DFT results

crystal & space group & method & μ_Sb [μB] & μ_Te [μB] \\
\hline
Am$_{3}$SbTe$_{2}$ & Immm, No. 71 & r2SCAN+rVV10 & -0.20 & -0.12 \\